First-principles data

HSE06 predicts that Li_Cu (next to 2 Cu and 10 Pd) in Pd5Cu3 in Cmmm (1 of 12 replaced) has an average DOS within approximately ±0.4 eV of the Fermi level of 0.503 states/eV per atom.